formula	symmetry	case	theory	remark	result
Zr2TeS3	No. 12	p-type transport	r²SCAN+SOC	The undoped crystal's own electrons and holes change the coefficient by 10 μV/K or more up to 10¹⁹ per cm³ at 300 K, up to 10²⁰ at 600 K and up to 10²⁰ at 900 K, and the second set's often at heavier doping and lower temperature too. Those values hang on the gap, and on giving electrons and holes the same relaxation time. r2SCAN usually makes a gap too narrow. HSE06 gives these bands a gap of 0.39 eV	largest ratio of power factor to scattering time at 300 K 8.6 ×10¹⁰ W/(m K² s); largest ratio of power factor to scattering time at 600 K 14 ×10¹⁰ W/(m K² s); largest ratio of power factor to scattering time at 900 K 16 ×10¹⁰ W/(m K² s)
Ag2CuPS4	No. 82	conduction electrons	r²SCAN+SOC	-	(S²σ/τ)_max at T = 300 K subject to abs(S) ≥ 100 μV/K 1.9 ×10¹⁰ W/(m K² s); (S²σ/τ)_max at T = 600 K subject to abs(S) ≥ 100 μV/K 5.5 ×10¹⁰ W/(m K² s)
RbZn(HSeO3)2Br	No. 13	p-type transport	r²SCAN+SOC	-	Seebeck coefficient (1e+18 cm⁻³ doping, 600 K) 726 uV/K; Seebeck coefficient (1e+19 cm⁻³ doping, 600 K) 527 uV/K; Seebeck coefficient (1e+20 cm⁻³ doping, 600 K) 329 uV/K; Seebeck coefficient (1e+21 cm⁻³ doping, 600 K) 131 uV/K
CrAsS3	No. 62	temp. 300 K	r²SCAN+rVV10	-	median group speed of heat-carrying modes in the direction of best heat conduction 2.3 km/s; median relaxation time of heat-carrying phonons along the highest-κ direction 8.4 ps